We ran HSE on PbVF6 (P-1) and found that its calculated energy band gap is 2.96 eV. We ran r²SCAN on Zr5PdBi3 (#193) (remark: metallic, and in good metals electrons carry most of the heat) and found that its Pugh's ratio B/G is 2.13, its longitudinal wave velocity is 4.30 km s⁻¹, its transverse wave speed cT is 2.31 km s⁻¹, its vm is 2.58 km s⁻¹, its Debye temperature TD is 273 K and its glass limit of κ_lat is 0.63 W/(m·K).